{"formula": "GeSi", "sg": "P3m1", "case": "under 2 GPa pressure", "xc": "GGA-PBE", "hole mass (harmonic mean over directions) [m_e]": 0.140}
{"formula": "Hf₂O₇SSi₂", "sg": "Cm", "xc": "DFT-LDA", "hole mass (harmonic mean over directions) [m_e]": 1.510}